First-principles data

We ran DFT (PBEsol) on Ni substituting for Pd (next to 4 Au and 8 Pd) in MgPd6Au [P4/mmm] (1 in 24) and found that its a-axis length is 3.900 Å, its cell parameter along the c axis is 7.826 Å, its average of the 12 shortest interatomic distances from the doping site is 2.742 Å and its volumetric strain based on volume per atom is -0.733 %.
We ran DFT (r2SCAN) on a substitutional O impurity at the N site (site 3 of 3) in Ti6CN5 [C2/m] (x_O = 10%) and found that its a-axis length is 15.61 Å, its unit-cell edge length b is 3.004 Å, its cell parameter along the c axis is 5.215 Å, its average of the 6 shortest interatomic distances from the doping site is 2.192 Å and its volumetric strain based on volume per atom is 0.279 %.